Calculated properties

Compound, System, Theory, Remark, d_min(Cl_ads–Y_surf) [Å], Largest Cl(adsorbate)–Y(surface) bond distance [Å], "Height along the surface normal, measured from the adsorbate-free slab's topmost heavy atom [Å]"
surface-hydroxylated bixbyite-structured Y2O3(111) bearing 3.1 bridge-bonded OH per nm², "Cl atom (bonded to 2 Y of the surface) of reacted MoO2Cl2 (split into ClMoO2 (on O and Y) and Cl (on Y)), coverage 0.52 per nm²", r²SCAN+rVV10, other products may be lower, 2.70, 3.00, 0.8